Calculated properties

gas-phase reaction SiHF3 → SiF3 + H
functional: ωB97M-V//PBE0-D3(BJ)
remark: not checked against measurements
enthalpy change for the reaction at 298 K: 422.1 kJ/mol

gas-phase reaction Cu(dmap)2 + H → Cu(CH₃N(CH₂)CH₂CH(CH₃)O)(dmap) + H₂, dmap: 1-dimethylamino-2-propoxide
functional: PBE0-D3(BJ)//ωB97X-D3(BJ)
remark: the same calculation in ωB97M-V missed its lab check on transition metals' reaction enthalpies
molar reaction enthalpy ΔrH at T = 298 K: -107.5 kJ/mol

gas-phase reaction WOI → WI + O
functional: r2SCAN-D4//PBE0-D3(BJ)
remark: not checked against measurements
enthalpy change for the reaction at 298 K: 725.6 kJ/mol

gas-phase reaction PH2(NHMe) → PH3 + HN=CH2
functional: CCSD(T)//PBE0-D3(BJ)
remark: not checked against measurements
ΔH(298 K) of reaction: 84.9 kJ/mol

the gas-phase reaction Sn(NEt2)4 → Sn(NHEt)(NEt2)3 + C2H4
functional: ωB97M-V//PBE0-D3(BJ)
remark: not checked against measurements
ΔH(298 K) of reaction: 75.7 kJ/mol
G(products) − G(reactants) at 298 K and 1 bar: 20 kJ/mol
G(products) − G(reactants) at 500 K and 1 bar: -17 kJ/mol
G(products) − G(reactants) at 700 K and 1 bar: -53 kJ/mol

gas-phase abstraction from SiH₂Cl₂ by atomic hydrogen to form SiHCl₂ and H₂
functional: PBE0-D3(BJ)//ωB97X-D3(BJ)
molar reaction enthalpy ΔrH at T = 298 K: -51.7 kJ/mol

gas-phase reaction SiMe3(NHEt) → SiMe3(NH2) + C2H4
functional: ωB97M-V//PBE0-D3(BJ)
remark: not checked against measurements
ΔH(298 K) of reaction: 65.6 kJ/mol
G(products) − G(reactants) at 298 K and 1 bar: 19 kJ/mol
G(products) − G(reactants) at 500 K and 1 bar: -15 kJ/mol
G(products) − G(reactants) at 700 K and 1 bar: -49 kJ/mol

the gas-phase reaction Ru(Me-amd)2(CO)2 → Ru(Me-amd)(CH3)(CO)2 + CH3NCNCH3, Me-amd: N,N'-dimethylacetamidinate
functional: rev-vdW-DF2//PBE0-D3(BJ)
remark: not checked against measurements
enthalpy change for the reaction at 298 K: 196.3 kJ/mol